{"compound": "the third intermediate in the aqueous cleavage of the Si-Si bond of SiF3-Si(SiH3)(GeH3)2 (a cluster model of SiGe) by OH⁻", "system": "3 further explicit waters, etchant at 1 mol/L, associative path; at this point: with the bond broken and a new group on the center", "method": "ωB97M-V/SMD//B3LYP-D4", "partial charge on the central Si from IAO population analysis [e]": 2.07, "net atomic charge of the leaving Si from IAO population analysis [e]": -0.42, "bond order (Wiberg) of the new Si–O linkage": 1.01}
{"compound": "second intermediate in the aqueous cleavage of the Si-Ge bond of SiH-Ge at a corner of a ten-atom cage cut from silicon and capped with H, as on a (111) face, with Si elsewhere (a cluster model of SiGe) by water", "system": "3 further explicit waters, in pure water, associative path; at this point: with the bond broken and a new group on the center", "method": "ωB97M-V/SMD//B3LYP-D4", "partial charge on the central Si from IAO population analysis [e]": 0.68, "net atomic charge of the leaving Ge from IAO population analysis [e]": -0.38, "bond order (Wiberg) of the new Si–O linkage": 0.72}
{"compound": "third transition state in the aqueous cleavage of the Si-Si bond of Si(OH)3-Si(SiH3)3 (a cluster model of silicon) by F⁻", "system": "3 further explicit waters, etchant at 1 mol/L, associative path; at this point: H transfer", "method": "ωB97M-V/SMD//B3LYP-D4", "partial charge on the central Si from IAO population analysis [e]": 1.96, "net atomic charge of the leaving Si from IAO population analysis [e]": -0.33}
{"compound": "third transition state in the aqueous oxidation of the Si-Ge bond of Si(OH)3-Ge(SiH3)3 (a cluster model of SiGe) by HO2⁻", "system": "3 further explicit waters, etchant at 1 mol/L, multistep oxidation; at this point: Ge-O forms and O-O breaks", "method": "ωB97M-V/SMD//B3LYP-D4", "partial charge on the central Si from IAO population analysis [e]": 1.94, "net atomic charge of the leaving Ge from IAO population analysis [e]": -0.57}